Calculated properties

BiGaNi<sub>2</sub>Zr<sub>2</sub> (I-42d, No. 122) was studied in r2SCAN, where its mean Bader basin volume (Zr) equals 15.1 Å³, its mean Bader basin volume (Ni) equals 17.2 Å³, its mean Bader basin volume (Ga) equals 19.5 Å³ and its mean Bader basin volume (Bi) equals 27.4 Å³.
In<sub>2</sub>Mg<sub>2</sub>SrZn<sub>2</sub> (R-3m, No. 166) was studied in r2SCAN, where its mean Bader basin volume (Sr) equals 21.6 Å³, its mean Bader basin volume (Mg) equals 8.7 Å³, its mean Bader basin volume (Zn) equals 25.4 Å³ and its mean Bader basin volume (In) equals 39.8 Å³.
As<sub>4</sub>SiZn<sub>3</sub> (Pmn2<sub>1</sub>, No. 31) was studied in r2SCAN, where its band centre from the Fermi level (filled shells, As 4p) equals -2.38 eV.
Au<sub>3</sub>Cs<sub>2</sub>H<sub>6</sub> (C2/m, No. 12) was studied in r2SCAN, where its states at the Fermi level equals 0.044 per eV per atom.
Within r2SCAN, BeCe<sub>2</sub>Rh<sub>3</sub> (R-3m, No. 166) is found to have a reflectance (450 nm) of 58 %, a reflectance (550 nm) of 59 %, a reflectance (633 nm) of 59 % and a reflectance (650 nm) of 59 %.
Within r²SCAN+rVV10, AgLa<sub>2</sub>Se<sub>5</sub>Sn (Cmc2<sub>1</sub>, No. 36) is found to have a field gradient Vzz (Ag) of 10.5 ×10²¹ V/m², a field gradient's asymmetry (Ag) of 0.08, a field gradient Vzz (Sn) of -4.91 ×10²¹ V/m² and a field gradient's asymmetry (Sn) of 0.03.
Y4ZrAs5 (I4/m) was studied in r2SCAN, where its mean Bader basin volume (Y) equals 15.3 Å³, its mean Bader basin volume (Zr) equals 15.3 Å³ and its mean Bader basin volume (As) equals 31.9 Å³.
Within r2SCAN, Nb2Cu3Zn (P63/mmc) is found to have an electrons per atom (filled shells, Nb 4d) of 4.5, a band centre from the Fermi level (filled shells, Nb 4d) of -2.04 eV, an electrons per atom (filled shells, Cu 3d) of 9.7, a band centre from the Fermi level (filled shells, Cu 3d) of -3.35 eV, an electrons per atom (filled shells, Zn 3d) of 9.9 and a band centre from the Fermi level (filled shells, Zn 3d) of -7.39 eV.